Within DFT (r2SCAN), cadmium incorporated on the aluminum sublattice (6-fold site) in CaY2Cu2Al7 (R-3m) (1 out of 28) is found to have a substitution energy E_sub of 0.60 eV.
Within BEEF-vdW, the (100) MgScHf surface (P4/nmm) (6.3 Å thick film) (remark: doubtful) is found to have an electronic density of states near the Fermi level (within about 0.2 eV) of 1.418 states/eV per atom.
RuIrPd (P3m1) was studied in SCAN+rVV10, where its electronic density of states near the Fermi level (within about 0.2 eV) equals 1.016 states/eV per atom.
Rb2MgMnF6 (P4/mmm) was studied in SevenNet-0+D3(BJ) (machine-learned potential) (remark: not the ground state), where its shear modulus (VRH average) equals 33.76 GPa, its Young's modulus (Voigt–Reuss–Hill average) equals 85.64 GPa, its elastic stiffness c11 equals 107.3 GPa, its elastic stiffness c12 equals 42.18 GPa, its elastic stiffness c13 equals 36.83 GPa and its elastic stiffness c33 equals 108.6 GPa.
Arsenic incorporated on the silicon sublattice (9-fold site) in Nb5Si3 (Fmmm) (1 out of 12) was studied in DFT (r2SCAN), where its substitution energy E_sub equals 0.53 eV.
the (100) K2CdSnS4 surface (I-4) (10.9 Å thick film) was studied in DFT (PBEsol), where its IP equals 5.83 eV.
the (100) BaMgO2 surface (P4/nmm) (11.8 Å thick film) was studied in OFR2, where its electron affinity equals 1.08 eV.
Within HSEsol, the (11-20) SnGeSeTe surface (R3m) (8.4 Å thick film) is found to have an electron affinity of 3.99 eV.
Within PET-OMat-S (machine-learned potential), Ca2MgAg4Al3 (P-4m2) is found to have a bulk modulus K of 54 GPa.
Within DFT (r2SCAN), P substituting for O (site 1 of 3) in BiBO3 (P21/c) (1 in 24) is found to have a total spin moment per cell of 1 Bohr magnetons and a largest local magnetic moment (spin contribution) of 0.294 Bohr magnetons.
LiSnBr3 (P21/m) was studied in optB88-vdW (remark: doubtful: it includes the strain energy of another functional's geometry), where its formation enthalpy equals -1.35 eV/atom.
Within hybrid DFT (HSE06), the (001) TaAlB surface (Cmcm) (7.7 Å thick film) is found to have a work function φ of 4.10 eV.
Hf8NbC6 (C2/m) was studied in DFT (PBEsol), where its crystallographic density D_x equals 12.32 g cm⁻³, its average nearest-neighbor distance ⟨d_NN⟩ equals 2.236 Å, its a-axis length equals 5.626 Å, its length of lattice vector b equals 9.746 Å, its c-axis lattice parameter equals 8.051 Å and its lattice parameter β (conventional cell) equals 103.5 °.
Within r2SCAN+SOC, a neutral vacant lanthanum site in La2Pd2Bi (P4/mbm) (supercell size: 30 atoms, reference: pure elements) (remark: doubtful: it includes the strain energy of another functional's geometry) is found to have an E_f of 3.31 eV.
Within DFT-LDA, Ir4P5N3 (P1) is found to have a formation enthalpy of -0.49 eV/atom.
La3AuAg3 (Imm2) was studied in DFT (r2SCAN), where its V/N equals 27.2 Å³ per atom.
Within DFT (PBEsol), Nb4GaC2P (P-6m2) is found to have a V/N of 13.8 Å³ per atom.
Potassium incorporated on the strontium sublattice in SrMg6Al2 (P4/mmm) (1 out of 4) was studied in DFT (r2SCAN), where its substitution energy E_sub equals 1.51 eV.
Within DFT-LDA, Ba2RuAlO6 (Fm-3m) (remark: not the ground state; doubtful) is found to have a V/N of 11.8 Å³ per atom.
UV2O6 (P-31m) was studied in PBEsol+SOC (remark: doubtful), where its electronic density of states near the Fermi level (within about 0.4 eV) equals 0.714 states/eV per atom.
Within DFT (r2SCAN), InGa3Al2P6 (C2) is found to have a hole conductivity effective mass (directional harmonic mean) of 0.272 m_e.
Within hybrid DFT (HSE06), the (11-20) GdCuO2 surface (R-3m) (7.2 Å thick film) is found to have an IP of 4.68 eV.
Within DFT (PBEsol), vanadium incorporated on the niobium sublattice (site 3 of 6) in HfNb6MoN8 (Pmm2) (1 out of 12) is found to have a substitution energy E_sub of 0.43 eV.
the (10-10) Sc3Cu3SiGe2 surface (P-62m) (5.6 Å thick film) was studied in PET-OMAD-S (machine-learned potential), where its surface energy equals 1.82 J/m2.